NbHf (P2_1/m, no. 11) by SCAN+rVV10 → V/N 19.4 Å³/atom